Within PBE0-D3(BJ)/SMD//B3LYP-D4, the reaction of HF with MoO2(OH)–OMoO2OH (model compound for MoO3) that cleaves the Mo–O linkage in aqueous solution (4 additional explicit water molecules, 1 M etchant, pathway in which the metal first binds the incoming group) (remark: this method missed its lab check; includes the metal's uptake of water; the metal may hold too few waters; forms with a further bridge, which can be much lower, were left out) is found to have a Gibbs free energy of the reactant complex relative to the separated reactants at 25 °C of 22.3 kJ mol⁻¹, a Gibbs free energy of the first transition state (Mo-F bond formation and H transfer) relative to the separated reactants at 25 °C of 28.5 kJ mol⁻¹, a ΔG(INT) relative to isolated reactants (bond unbroken, new metal-bound group other than H₂O, T = 25 °C) of -19.2 kJ mol⁻¹, a Gibbs free energy of TS2 (Mo–O bond cleavage with H transfer) relative to the separated reactants at 25 °C of 31.1 kJ mol⁻¹ and a Gibbs free energy of the product complex relative to the separated reactants at 25 °C of 24.5 kJ mol⁻¹. Within rev-vdW-DF2, the band of the symmetric Si-C stretch of CH3 bonded to Si (one mode per cell) at the reacting site after the step SiMe3(NMe2) → SiMe3* + NMe2* on clean Au(111) (cell area 1.2 nm²) (remark: not checked against measurements; the real surface's full reconstruction is left out; the product may have lower forms) is found to have an I_IR per cell (E ⊥ surface) of 12 km/mol. Si in an interstitial position (Si_{i}) in V2N (No. 162) was studied in r²SCAN (remark: not checked against measurements), where its E_sol(Si) vs. bulk Si equals 4.10 eV. Within r²SCAN+rVV10, a free-standing (001) film of 8 cation layers cut from tetragonal (P42/nmc) Hf0.5Zr0.5O2 (indexed on a 3.6 × 3.6 × 5.2 Å cell, Hf and Zr in alternate planes, with 2 H2O taken up on each face per 26 Å² cell) (remark: not checked against measurements; it may have no barrier to the lower form; sensitive to the arrangement of H; only metastable) is found to have an eff. coordination no., cation layer 1 from the higher-vacuum-level side of 7.7, an eff. coordination no., cation layer 2 from the higher-vacuum-level side of 6.6, an eff. coordination no., cation layer 3 from the higher-vacuum-level side of 7.3, an eff. coordination no., cation layer 4 from the higher-vacuum-level side of 7.0, an eff. coordination no., cation layer 5 from the higher-vacuum-level side of 6.9 and an eff. coordination no., cation layer 6 from the higher-vacuum-level side of 6.8.